{"formula": "initially clean Mo(100) with 5.1 F atoms added per nm²", "case": "recoil ejection of Mo from the surface, θ = 0° kick along the outward normal to Mo, 7.082 eV, anchored by 9 Mo-Mo and 1 Mo-F bonds, 1.48 Å below the highest atom, 0.79 nm² cell, 0 K, single trajectory", "xc": "r2SCAN molecular dynamics", "normal component of the Mo kinetic energy after 178.55 fs [eV]": 0.55, "normal component of the Mo kinetic energy after 230.73 fs [eV]": 0.38}